Simulation summary

When an unsupported 6-cation-layer Hf0.5Zr0.5O2 (001) slab cleaved from the tetragonal P42/nmc phase (indexed on a 3.6 × 3.6 × 5.2 Å cell, Hf and Zr in alternate planes, with 1 × (O added as a peroxide) on each face per 26 Å² cell) is calculated with r²SCAN+rVV10 (remark: not checked against measurements), the average bond length in cation layer 1 from the surface (averaged over both surfaces) is 2.108 Å, the average bond length in cation layer 2 from the surface (averaged over both surfaces) is 2.130 Å and the average bond length in cation layer 3 from the surface (averaged over both surfaces) is 2.139 Å.

We ran r²SCAN+rVV10 on an unsupported 8-cation-layer HfO2 (112) slab cleaved from the tetragonal P42/nmc phase (indexed on a 3.6 × 3.6 × 5.2 Å cell, with 1 HF taken up on each face per 36 Å² cell) (remark: not checked against measurements; it may have no barrier to the lower form; only metastable) and found that its average bond length in cation layer 1 from the surface (averaged over both surfaces) is 2.065 Å, its average bond length in cation layer 2 from the surface (averaged over both surfaces) is 2.101 Å, its average bond length in cation layer 3 from the surface (averaged over both surfaces) is 2.167 Å and its average bond length in cation layer 4 from the surface (averaged over both surfaces) is 2.129 Å.

When a vacuum-separated ZrO2 (100) slab containing 6 cation layers and constructed from the monoclinic structure (space group P21/c) (with 1 × (O replaced by 2 F) on each face per 28 Å² cell) is calculated with r²SCAN+rVV10 (remark: not checked against measurements), the average bond length in cation layer 1 from the surface (averaged over both surfaces) is 2.085 Å, the average bond length in cation layer 2 from the surface (averaged over both surfaces) is 2.142 Å and the average bond length in cation layer 3 from the surface (averaged over both surfaces) is 2.143 Å.